We ran WC on orthorhombic MgSiAs2 (magnesium silicon arsenide) [Pna2_1] and found that its conduction-band effective mass is 0.37 m_e.
We ran GFN1-xTB (tight binding) on PbSi7C8 [P3m1] and found that its conduction-band effective mass is 0.67 m_e.
We ran GGA-PBEsol on GeSiO4 [P321] (+2% biaxial strain in the (0001) plane) and found that its conduction-band effective mass is 0.59 m_e.
When monoclinic ordered Mg0.5Zn0.5Se [Cm] (uniaxially strained by +2.4% along [001]) is calculated with GGA-PBE, the conduction-band effective mass is 0.14 m_e.
When rhombohedral ordered Ge0.5Si2.5N4 [R-3m] (under 12 GPa) is calculated with r²SCAN, the conduction-band effective mass is 0.33 m_e.
When orthorhombic Ti3ZrSr4O12 [Pmmm] (+1% (010) biaxial strain) is calculated with GGA-PBEsol, the conduction-band effective mass is 0.59 m_e.
We ran GFN1-xTB (tight binding) on a 2D sheet of W3S4Se2 and found that its conduction-band effective mass is 0.42 m_e.
We ran r2SCAN+D3(BJ) on rhombohedral Al2GaInSe6 [R3] and found that its conduction-band effective mass is 0.08 m_e.
When monoclinic ordered Ge0.75Si0.25O2 [P2/m] (+0.8% (010) biaxial strain) is calculated with GGA-PBEsol, the conduction-band effective mass is 0.28 m_e.
We ran GGA-PBE on a 2D sheet of CdCl2 (cadmium chloride) and found that its conduction-band effective mass is 0.48 m_e.
We ran GGA-PBEsol on rhombohedral Ta2LiNaO6 [R3] (remark: doubtful) and found that its conduction-band effective mass is 0.84 m_e.
Measurements on unstrained C (diamond, Fd-3m) find an electron mass of 0.386 m_e (single crystal, conductivity, time-resolved cyclotron resonance). When hexagonal diamond (carbon) (+1.6% (0001) biaxial strain) is calculated with non-SCC DFTB (tight binding), the conduction-band effective mass is 0.50 m_e.
We ran GGA-PBEsol on tetragonal WTiO5 [I4mm] (remark: doubtful) and found that its conduction-band effective mass is 0.36 m_e.
When monoclinic Sn3Pb4Te7 [C2/m] is calculated with GGA-PBE (remark: doubtful), the conduction-band effective mass is 0.12 m_e.
When cubic strontium zirconate [Pm-3m] is calculated with GGA-PBE, the conduction-band effective mass is 0.51 m_e.
When SiO2 (amorphous) is measured, the electron mass is 0.5 m_e (film, tunnelling effective mass, thermally grown thin oxide, Fowler-Nordheim tunnelling). We ran GGA-PBE on high quartz (silica) (-0.75% (10-10) biaxial strain) and found that its conduction-band effective mass is 0.53 m_e.